Compound  Method  Valence band offset of PbSe with respect to BaAl₂O₄ [eV]  Conduction band offset of PbSe with respect to BaAl₂O₄ [eV]
cubic PbSe (111) grown on high-temperature hexagonal BaAl₂O₄ (0001)  r2SCAN+rVV10 with HSE06 band edges  2.97  -2.35